## BaSiS3 [C2/m], on the lattice of BaSiSe3
GLLB-SC results
hole conductivity effective mass (directional harmonic mean): 2.285 m_0

## In$_2$Au [Pnma, orthorhombic], +0.8% biaxial strain in the (100) plane
r²SCAN results
electronic DOS in a window of about ±0.4 eV centered on the Fermi energy: 0.383 states/eV per atom
strain energy per atom: 0.962 meV atom⁻¹
mean in-plane stress (negative in compression): 0.738 GPa